Calculated properties

Calculations on Fe6Pt5Ni (space group Immm) with EAM (force field) yield a shear modulus (Hill average) of 49.09 GPa, a Young's modulus (Hill average) of 135.8 GPa, a Poisson's ratio (Hill average) of 0.383, a longitudinal speed of sound in a polycrystal of 4.131 km/s, a transverse speed of sound in a polycrystal of 1.799 km/s and an elastic Debye temperature of 260.7 K.
With DFT (PBEsol), we obtain for BaCaTi2O6 (space group Pmm2) (+2.4% biaxial strain in (100), no Poisson relaxation) an energy relative to the unstrained cell of 10.89 meV/atom and a mean in-plane stress, positive in tension of 5.442 GPa.
Calculations on NiAs-type aluminum monophosphide (space group P6_3/mmc) (-0.75% (11-20) biaxial strain) with WC yield a density of states within about 0.2 eV of the Fermi level of 0.152 states/eV per atom and a mean Fermi velocity of 6.426 10⁵ m/s.
With WC, we obtain for Nb2Co3Si (space group P6_3/mmc) a theoretical band gap of 0.00 eV.
With DFT (PBEsol), we obtain for Ca4Zr3TiO12 (space group P4/mmm) (P = 2 GPa) a theoretical smallest direct gap of 1.967 eV.
With DFT (PBEsol), we obtain for Sn4Ge4SeSTe6 (space group P-1) (+2.4% biaxial strain in (001), no Poisson relaxation) an energy relative to the unstrained cell of 12.48 meV/atom and a mean in-plane stress, positive in tension of 2.982 GPa.
With hybrid DFT (HSE06), we obtain for SrNiPdInSi (space group Pma2) a density of states within about 0.4 eV of the Fermi level of 0.436 states/eV per atom.
Calculations on BaS (barium monosulfide) (space group P6_3/mmc) with PET-OMAD-S (machine-learned potential) yield an elastic constant C44 of 24.74 GPa, a Poisson's ratio (Hill average) of 0.284, a longitudinal speed of sound in a polycrystal of 3.942 km/s, a transverse speed of sound in a polycrystal of 2.163 km/s and an elastic Debye temperature of 227.8 K.
With TASK, we obtain for Cd3ZnS2Te2 (space group R3m) (-0.5% biaxial strain in the (0001) plane) a theoretical band gap of 1.38 eV.
With r2SCAN+SOC, we obtain for C6Br2N4S2 (space group P2_1/c) (P = 6 GPa) a hole mass (harmonic mean over directions) of 2.028 m_e.
With GFN1-xTB (tight binding), we obtain for Pt7Al (space group Fm-3m) (remark: without LO-TO splitting) a highest zone-center phonon of 222 cm⁻¹.
Calculations on CuGaTeS (space group Cc) (+2% biaxial strain in the (001) plane) with PET-MAD-S 1.6 (machine-learned potential) yield a volume of 23.0 Å³ per atom.